Q: What does r²SCAN give for substitutional N on an O site with added H near the amorphous Al2O3/amorphous InGaZnO4 interface (2.7 angstroms inside the InGaZnO4 (amorphous) from interface 2) (remark: one site in one model; a metastable level in HSE06; the glass itself may hold the carrier; the passivant doesn't stay bonded at the defect; includes a wider rearrangement of the stack; an unsure charge correction; its depth differs with its charge; the same calculation in HSE06 missed its lab check)?
A: The Fermi level above the amorphous InGaZnO4 VBM at which charge states +4 and +3 have equal formation energy is 0.44 eV.

Q: What does optB86b-vdW give for a PtSSe (Se-Pt-S from the bottom) on ZrS2 bilayer in AbC AbC stacking (stacking listed bottom to top, anions in uppercase, layers strained to a common in-plane lattice constant) (remark: not checked against measurements)?
A: The Δφ (electrostatic potential in vacuum, above minus below) is -635.1 mV, the interlayer shear phonon frequency with the layers treated as rigid is 21.0 cm⁻¹ and the layer-breathing mode (LBM) frequency for rigid layers is 34.3 cm⁻¹.

Q: What does r2SCAN + transition-state theory with a kT/h prefactor give for a near-interface O vacancy in SiO2/4H-SiC(11-20) (1.2 Å into the amorphous SiO2 from interface 1, total charge 0, reaction: Si-Si + H2 → Si-H + H-Si) (remark: one path at one site in one model; not checked against measurements)?
A: The log10 kf (kf in s⁻¹, ZPE-corrected) at 125 °C is -7.2, the log10 kf (kf in s⁻¹, ZPE-corrected) at 400 °C is 1.3, the log10 of the backward rate constant in s⁻¹, including ZPE correction, at 125 °C is -13.7 and the log10 of the backward rate constant in s⁻¹, including ZPE correction, at 400 °C is -2.6.

Q: What does GGA-PBEsol give for Ru randomly substituted for Al in Ru2Al3 (#139) (starting from ferromagnetic order, with defects on 10% of aluminum positions, or 6.0 out of 100 sites in the crystal)?
A: The DOS at EF is 0.46 states/(eV atom).

Q: What does HSE06 ΔSCF on r2SCAN geometries give for an In atom (neighbours O at 2.02, 2.06, 2.06, 2.15 and 2.47 Å; nearest metal In at 3.31 Å; 3.27 Å from the defect) at interstitial H (charge +1; as a hydroxyl; nearest metals In at 2.6 Å, In at 2.7 Å, In at 3.1 Å, In at 3.3 Å and In at 3.4 Å) in amorphous In2O3 (remark: not checked against measurements; a learned potential made the glass; includes a lasting rearrangement of the glass; without the cell's charged background, about 0.2 eV higher per unit of positive charge)?
A: The EB(In 3d) − ⟨EB(In 3d, defect-free film)⟩ is 0.03 eV.

Q: What does harmonic transition-state theory on rev-vdW-DF2 give for CO* decomposition to C* and O* over chlorine-covered Mo(110) (8.9 Cl adatoms per nm²) (lateral cell area: 1.12 nm²) (remark: this method missed its lab check on clean surfaces' barriers; the barrier may be too high, as the path starts above the reactants' lowest state; any barrier to entering the layer is left out)?
A: The log10 γ (reaction probability per gas-phase collision with the surface, no blocking by the layer, 300 °C) is -6.4.

Task: estimate the r²SCAN result for a Ga atom (bonded to 5 O; 3.45 Å from the defect) at an O vacancy holding one H (charge +1; as H on metal; the missing O was bonded to 2 In, 1 Ga and 1 Zn; nearest metals Ga at 2.1 Å, In at 2.2 Å, Zn at 2.3 Å, In at 2.9 Å and Ga at 3.5 Å) in amorphous In-Ga-Zn oxide (In:Ga:Zn = 2:3:1) (remark: such values missed their lab check; a learned potential made the glass).
Answer: ⁷¹Ga quadrupolar coupling constant C_Q -15.9 MHz and EFG tensor asymmetry 0.53

Task: estimate the DD-PBE0 on HSE06 geometries result for the Li_Zn-Zn_Ga associate in IGZO (#10) (Ga and Zn ordered in rows, charge -1, spin 1/2, about C1 symmetry, nucleus: O with 2 Ga at 1.85 to 1.90 Å and 1 Zn at 1.99 Å, 2.83 Å from the atom with the most spin).
Answer: a_iso(¹⁷O) -4.46 MHz, electron–nuclear dipolar coupling constant T for ¹⁷O (A∥ = A_iso + 2T) -5.08 MHz, ¹⁷O quadrupole coupling constant 5.85 MHz and spin-up minus spin-down electron count in the atom's Voronoi cell 0.025 electrons

Task: estimate the r²SCAN result for a single H trapped at an O vacancy in amorphous In–Sc–O with an In:Sc cation ratio of 5:1 (q = +1, d(H–In) = 1.95, 2.20 Å, d(H–Sc) = 2.28 Å, nearest H···O = 2.55 Å) (remark: a learned potential made the glass; this method's wavenumbers just missed their lab check).
Answer: ω_max of H (harmonic) 1189 cm⁻¹ and QTAIM charge of H -0.56 e

Q: What does PBEsol with a finer k-mesh on r2SCAN+rVV10 geometries give for a (001)-oriented polar orthorhombic Hf0.5Zr0.5O2 film (space group Pca2_1) between two short-circuited RuAl(110) electrodes (8 cation layers, ordered alloy, CsCl-structure RuAl lattice-matched to the film, abrupt monodomain, P measured from cubic fluorite, top interface with an extra 1/2 F per outermost cation, polarization directed toward the top interface) (remark: the same calculation in HSE06 missed its lab check)?
A: The electron Schottky barrier height with polarization pointing away from the interface is 1.45 eV, the electron Schottky barrier height with polarization pointing toward the interface is 1.89 eV, the hole barrier Φh at the interface with negative bound polarization charge is 2.59 eV and the hole Schottky barrier height with polarization pointing toward the interface is 2.14 eV.

Task: estimate the rev-vdW-DF2 result for the reaction Ti(N(CH3)2)2Cl2* → Ti(N(CH3)2)2Cl* + Cl* on Si-terminated C54-TiSi2(111) precovered with 8.8 Si per nm² (lateral cell area: 1.36 nm²) (remark: DFT didn't follow the whole path).
Answer: transition-state Ti–Cl bond length for the bond being broken 2.55 angstrom, TS imaginary mode frequency with a frozen slab (absolute value) 20 cm⁻¹, net charge on the adsorbate at the saddle point (Bader partitioning) -0.11 e and ZPE correction to Ea,fwd -0.06 eV

Q: What does HSE06 on r2SCAN geometries give for the recoil ejection of SiH2 from the surface of H-passivated Si0.5Ge0.5(100)-2×1 (one H on every dimer atom) after an uptake of 2.4 HF/nm² (center-of-mass impulse on SiH2 along the outward normal, with its Si atom 2.95 Å below the highest atom and 2 Si-Ge bonds to the substrate, cell area 1.22 nm², T = 0 K) (remark: not checked against measurements)?
A: The E_removal (neutral SiH2 to infinite separation, unrelaxed) is 4.72 eV.

Q: What does HSE give for an As_Cd center in cadmium telluride (remark: a lower state may be missing; a charge may not be stable; a further charge may be stable)?
A: The lowest stable charge state is -1 e.

Q: What does r²SCAN give for cobalt disilicide (#225) (fluorite structure, uniaxial tension along [211], all other stress components relaxed) (remark: past the first instability in r2SCAN)?
A: The strain energy at 17.5% tensile strain is 177.1 meV/atom, the strain energy at 20% tensile strain is 226.5 meV/atom, the strain energy at 22.5% tensile strain is 280.2 meV/atom, the strain energy at 25% tensile strain is 336.2 meV/atom, the strain energy at 26.2% tensile strain is 363.9 meV/atom and the strain energy at 27.5% tensile strain is 390.4 meV/atom.

Task: estimate the rev-vdW-DF2//r2SCAN+rVV10 result for the ligand transfer F* + SOCl2 → Cl* + SOFCl, which hands Cl to a top Mg atom (originally bonded to 5 F) on (110)-oriented MgF2 surface (A = 1.58 nm² per surface cell) (remark: not checked against measurements).
Answer: ΔE_ads before reaction (negative if bound) -0.93 eV, reaction energy to the adsorbed products, referenced to the separated reactants, excluding desorption 0.12 eV and reaction energy with the surface in its lowest-energy configuration found, separated reactants to separated products 0.92 eV

Q: What does HSE06-D3(BJ) on r2SCAN+rVV10 geometries give for a bilayer of GaSe-type GaInS2 (S-Ga-In-S from the bottom) on HfSe2 sliding from AbC AbbA to AbC BccB stacking (stacking listed bottom to top, anions in uppercase, layers strained to a common in-plane lattice constant) (remark: not checked against measurements)?
A: The change in the electrostatic potential step (top vacuum minus bottom vacuum) is -27.9 mV and the switchable 2D polarization (half the absolute change in out-of-plane dipole moment per unit area) is 0.124 pC/m.